Formula & Space group & System & Functional & Remark & Result \\
\hline
rhombohedral Mg$_3$TeO$_6$ (magnesium orthotellurate) & R3, No. 146 & - & HSE06 & - & calculated energy gap 5.04 eV \\
bis(dimethylamino)(isopropylamino)methyltin at 100 °C & - & - & B3LYP-D3(BJ) saddle energies with OrbMol vibrations in transition-state theory and a hole-coating simulation & - & log₁₀ of the exposure needed for conformal coating of the hole (Pa·s) 1.48; log₁₀ θ (slower surface) -3.29 \\
tetragonal Ta$_9$O$_{21}$(AsO$_4$) & I-4, No. 82 & (101)-oriented surface, alternate slab termination & r²SCAN & - & surface energy 1.13 J m⁻² \\
F-Si-CH$_2$-Si-NH$_2$ dimer configuration subjected to a strain of −1% & - & - & VASP (PBE, half hole) & - & ΔBE(N 1s) -0.45 eV \\
LiGaO2 & Pmc21 & - & r²SCAN+rVV10, averaged at 300 K & - & average hole effective mass 2.76 m_0 \\
4-fold vacancy next to a single La atom in polar HfO$_2$ (Δμ(O) = −2 eV) & - & - & HSE06 & Fermi level 2 eV below the conduction edge & energy of formation 3.81 eV \\
tetragonal NaLiWO$_4$ & P4$_1$22, No. 91 & - & DD-r²SCANH with spin-orbit coupling & - & DD-r²SCANH direct–fundamental gap difference E$_g$,dir − E$_g$ 0.00 eV \\
(001) orthorhombic TaRhTe$_4$ surface & Pmn2$_1$, No. 31 & - & RPBE & - & DFT (RPBE) adsorption energy for O* 2.01 eV \\
monoclinic Sr$_2$MnTeO$_6$ & P2$_1$/c, No. 14 & - & r²SCAN+U & - & net magnetic moment μ 0.00 μB per atom \\
(0001) trigonal PaAlSi$_2$ surface & P-3m1, No. 164 & - & r²SCAN & - & r²SCAN barrier height E$_b$ for dissociative chemisorption of gaseous H$_2$ 0.83 eV; energy of the H$_2$ dissociation transition state with the r2SCAN functional 0.83 eV; r2SCAN dissociative adsorption energy of H$_2$ (adjacent fragments) -0.66 eV \\
hexagonal ThRh$_2$ & P6$_3$/mmc, No. 194 & - & r²SCAN & - & ΔH$_f$ -0.84 eV per atom \\
NV⁻ in 3C-SiC (cap: Sn) at strain ε = (+1.6, +0.4, 0)% & - & - & our DFT code (PBE, 216 sites) & - & zero-field splitting D 825.5 MHz; non-axial zero-field splitting parameter E 111 MHz \\
rhombohedral Sr$_2$NiNbO$_6$ & R-3, No. 148 & - & r²SCAN & the magnetic order is undecided & max. atomic moment 1.00 μ_B; saturation magnetic polarisation J$_s$ 0.00 T; absolute spin polarisation at the Fermi level 0.0 %; energy gain of the FM state over the most stable alternative spin configuration -2 meV per magnetic atom \\
ITW-type SiO2 with 0 CF2 bridges & - & - & our DFT code (PBE-D3) & - & elastic stiffness under uniform volumetric strain 14.9 GPa; static relative permittivity 3.41; mass density 1.87 g/cc \\
0.5 µm of (GeSi)(Si), doped to 2e15 cm⁻³ & - & - & PBEsol & - & formation energy relative to the binaries 7.9 meV atom⁻¹ \\
Ca2ZnSi2O7 & P-421m & (211) surface & r²SCAN & - & surface energy 1.18 J m⁻² \\